Calculated properties

r2SCAN meta-GGA gives orthorhombic TaFeP<sub>2</sub> (Pnma) a formation energy from the elements of -0.65 eV per atom.
r2SCAN meta-GGA gives orthorhombic Ca<sub>3</sub>Zn<sub>11</sub> (Immm) a C44 of 29.1 GPa, a C55 of 36.3 GPa and a C66 of 43.1 GPa.
r2SCAN meta-GGA gives Mg3Si2 (C2/c) (remark: metallic, and in good metals electrons carry most of the heat) a K/G of 3.50, a v<sub>l</sub> of 5.74 km/s, a v<sub>t</sub> of 2.61 km/s, an average elastic wave velocity v<sub>m</sub> of 2.94 km/s, a characteristic Debye temperature Θ of 328 K and a κ<sub>min</sub> of 0.85 W m-1 K-1.
r2SCAN+rVV10 gives Sc2ZrSb3 (I4/mmm) a bulk modulus of 82 GPa.
r2SCAN meta-GGA predicts that monoclinic Y<sub>3</sub>Sc<sub>7</sub> (C2/m) has a cell volume per atom of 27.8 Å³ per atom.
r2SCAN+U gives trigonal HgZnNiF<sub>6</sub> (P-31c) a separation of the two highest valence bands in the VBM spin channel of 0.00 eV.
r2SCAN+U gives triclinic Sr<sub>3</sub>Co<sub>2</sub>RuO<sub>9</sub> (P1) a K/G of 2.54, a v<sub>l</sub> of 6.27 km/s, a v<sub>t</sub> of 3.19 km/s, an average elastic wave velocity v<sub>m</sub> of 3.58 km/s, a characteristic Debye temperature Θ of 466 K and a κ<sub>min</sub> of 1.3 W m-1 K-1.
r2SCAN meta-GGA gives tetragonal SrYAu<sub>2</sub> (P4/mmm) a CIE L* of 69, a CIE a* of 13, a CIELAB b* of 10 and a C* (CIELAB color) of 16.
r2SCAN meta-GGA gives tetragonal BaTcO<sub>4</sub> (I4<sub>1</sub>/a) a main component V<sub>zz</sub> of the EFG tensor at Ba of -3.23 ×10²¹ V/m², an electric field gradient asymmetry η at the barium nucleus of 0.00, a Ba quadrupolar coupling magnitude of 18.4 MHz, a Ba NQR frequency ν<sub>NQR</sub> (highest line) of 9.20 MHz, a main component V<sub>zz</sub> of the EFG tensor at Tc of -7.90 ×10²¹ V/m² and an electric field gradient asymmetry η at the technetium nucleus of 0.00.
r2SCAN+rVV10 predicts that stage-2 LiC<sub>12</sub> has a DOS at the Fermi level of 0.13 per eV per atom.
r2SCAN meta-GGA gives orthorhombic Hf<sub>3</sub>NiPd<sub>2</sub>GaAl<sub>2</sub> (Amm2) a shear modulus of elasticity of 76.7 GPa, a Young's modulus E of 198 GPa, a Poisson's ratio ν of 0.29, a D<sub>calc</sub> of 10.3 g/cm3, an incompressibility K of 157 GPa and a universal elastic anisotropy index of 0.55.
r2SCAN meta-GGA predicts that monoclinic Sc<sub>6</sub>InP<sub>2</sub>Se<sub>3</sub> (C2/m) has a volume-normalized absorption cross section of a small nanosphere in water (400–700 nm) of 19 μm²/μm³ and a volume-normalized absorption cross section of a small nanosphere in water (700–1350 nm) of 9.2 μm²/μm³.